First-principles data

## Fe3GaGe2 (space group P6/mmm)
DFT (r2SCAN) results
volumetric mass density: 7.29 g/cm³
energy relative to competing phases: 1 meV atom⁻¹
energy of cohesion: 4.18 eV atom⁻¹
total DOS at the Fermi energy: 0.30 per eV per atom

## Hg2CdZnS4 (space group I-42m)
r²SCAN+rVV10 results
volumetric mass density: 6.19 g/cm³
energy relative to competing phases: 29 meV atom⁻¹
energy of cohesion: 2.63 eV atom⁻¹

## Cu2MgP2S6 (space group R3)
DFT (r2SCAN) results
volumetric mass density: 3.02 g/cm³
energy relative to competing phases: 3 meV atom⁻¹
energy of cohesion: 3.68 eV atom⁻¹

## MgZr63 (space group Im-3m)
DFT (PBEsol) results
volumetric mass density: 6.78 g/cm³
energy relative to competing phases: 54 meV atom⁻¹
total DOS at the Fermi energy: 1.58 per eV per atom

## K4SnSe4 (space group Pnma)
r²SCAN+rVV10 results
volumetric mass density: 3.21 g/cm³
energy relative to competing phases: -34 meV atom⁻¹
energy of cohesion: 3.20 eV atom⁻¹
expt.: K4SnSe4 (orthorhombic): density = 3.13 g/cm³ (single crystal, calculated from X-ray cell)

## Ba4Nb2O9 (space group P63/m)
DFT (r2SCAN) results
volumetric mass density: 5.49 g/cm³
energy of cohesion: 6.25 eV atom⁻¹

## ZrPtZn (space group Pnma)
DFT (r2SCAN) results
volumetric mass density: 11.18 g/cm³
energy relative to competing phases: 38 meV atom⁻¹
energy of cohesion: 5.16 eV atom⁻¹
total DOS at the Fermi energy: 0.52 per eV per atom

## Cu2ZrCl6 (space group P1)
r²SCAN+D4 results
volumetric mass density: 3.43 g/cm³
energy relative to competing phases: 10 meV atom⁻¹

## MoAl31Bi16Sb16 (space group P1)
HSEsol results
volumetric mass density: 5.39 g/cm³
energy relative to competing phases: 80 meV atom⁻¹

## NbIr31 (space group Pm-3m), no spin
DFT (r2SCAN) results
volumetric mass density: 21.97 g/cm³
energy of cohesion: 7.16 eV atom⁻¹
total DOS at the Fermi energy: 0.906 per eV per atom

## tsumoite (bismuth monotelluride)
optB86b-vdW results
volumetric mass density: 8.05 g/cm³
energy relative to competing phases: 4 meV atom⁻¹
total DOS at the Fermi energy: 0.03 per eV per atom
expt.: density = 8.16 g/cm³ (tsumoite, natural mineral, directly measured)

## spinel magnesium chromite
r²SCAN+U+rVV10 results
volumetric mass density: 4.43 g/cm³
energy relative to competing phases: -44 meV atom⁻¹
expt.: density = 4.39 g/cm³ (293 K)